Simulation summary

rhombohedral MgO₈Ti₄ [R3̄m], +1.5% biaxial strain parallel to (0001) by DFT-PBEsol → density of states within about 0.4 eV of the Fermi level 0.328 states/eV per atom, energy relative to the unstrained cell 4.899 meV/atom, mean in-plane stress, positive in tension 4.757 GPa
NbWMo2S8 [Pmm2], +1.6% uniaxial strain along [100] by GFN1-xTB (tight binding) → density of states within about 0.4 eV of the Fermi level 0.383 states/eV per atom, energy relative to the unstrained cell 2.063 meV/atom, uniaxial stress, positive in tension 2.155 GPa
monoclinic Nb₅O₁₂ [C2], (100)-plane biaxial strain: +1.6%, cell clamped out of plane by DFT-PBE (remark: doubtful: the average over energy may be far from the value at the Fermi level itself, and can even change the other way) → density of states within about 0.4 eV of the Fermi level 0.266 states/eV per atom
orthorhombic CoSiW [Amm2] by DFT-PBEsol → density of states within about 0.4 eV of the Fermi level 0.601 states/eV per atom
trigonal Al₂As₃Ga₄N₃ [P3m1], (0001)-plane biaxial strain: -3%, cell clamped out of plane by DFT (LDA) → density of states within about 0.4 eV of the Fermi level 0.115 states/eV per atom, energy relative to the unstrained cell 22.36 meV/atom, mean in-plane stress, positive in tension -7.881 GPa
monoclinic MoSe₂Te₂Ti [Pm] by DFT-PBE → density of states within about 0.4 eV of the Fermi level 0.635 states/eV per atom
orthorhombic Al₁₂NbTaTi₂ [Pmmm] by DFT-PBEsol → density of states within about 0.4 eV of the Fermi level 0.307 states/eV per atom
orthorhombic MoPt₂Si₃ [Pmc2₁] by DFT-r2SCAN → density of states within about 0.4 eV of the Fermi level 0.193 states/eV per atom
LaAl3C3 [P63/mmc] by DFT-PBE → density of states within about 0.4 eV of the Fermi level 0.169 states/eV per atom
rhombohedral GaLi₂Mn₃O₈ [R3̄m] by DFT-r2SCAN → density of states within about 0.4 eV of the Fermi level 0.215 states/eV per atom, spin polarisation near the Fermi level -64.39 %, largest spin moment on one atom 2.565 μB
monoclinic PbSi₂ [Cm] by DFT-PBE → density of states within about 0.4 eV of the Fermi level 0.234 states/eV per atom
monoclinic N₈Nb₇Zr [P2/m] by DFT-PBE → density of states within about 0.4 eV of the Fermi level 0.412 states/eV per atom
monoclinic Mo₃Se₃Te₅W [Pm], (001)-plane biaxial strain: +3%, cell clamped out of plane by DFT-r2SCAN → density of states within about 0.4 eV of the Fermi level 0.300 states/eV per atom
Ti2SiGe3 [C2221] by WC → density of states within about 0.4 eV of the Fermi level 0.366 states/eV per atom
orthorhombic Mo₂ReS₈W [Pmm2] by PBE+D3(BJ) → density of states within about 0.4 eV of the Fermi level 0.237 states/eV per atom
orthorhombic AsO₅W [Pnma] by DFT-PBE (remark: doubtful) → density of states within about 0.4 eV of the Fermi level 0.311 states/eV per atom
trigonal CdCu₃Mg₂O₆ [P3m1] by DFT-PBE (remark: doubtful) → density of states within about 0.4 eV of the Fermi level 0.464 states/eV per atom, spin polarisation near the Fermi level -53.27 %
orthorhombic Al₈CuRh₂Ti [Cmmm] by DFT-r2SCAN → density of states within about 0.4 eV of the Fermi level 0.330 states/eV per atom
orthorhombic Ag₅NiSn₂ [Pmmn], +1.6% biaxial strain parallel to (100) by DFT-PBEsol → density of states within about 0.4 eV of the Fermi level 0.393 states/eV per atom, energy relative to the unstrained cell 3.218 meV/atom, mean in-plane stress, positive in tension 1.935 GPa
hexagonal Co₆Ge₃MgSi₃ [P6̄m2], +2.4% biaxial strain parallel to (0001) by DFT-PBEsol → density of states within about 0.4 eV of the Fermi level 0.549 states/eV per atom
HfGeSi [P2], at 8 GPa by RPBE (remark: doubtful) → density of states within about 0.4 eV of the Fermi level 0.297 states/eV per atom
hessite (Ag₂Te), -0.8% biaxial strain parallel to (010) by DFT-PBEsol (remark: doubtful) → density of states within about 0.4 eV of the Fermi level 0.085 states/eV per atom
rhombohedral ordered SnTe₁.₅S₀.₅ [R3̄m] by DFT (LDA) → density of states within about 0.4 eV of the Fermi level 0.516 states/eV per atom
ThPd4Al8 [I4/mmm] by DFT-r2SCAN → density of states within about 0.4 eV of the Fermi level 0.319 states/eV per atom, shear modulus (Hill average) 76.84 GPa, Young's modulus (Hill average) 193.9 GPa, elastic constant C11 264.0 GPa, elastic constant C12 80.32 GPa, elastic constant C13 72.01 GPa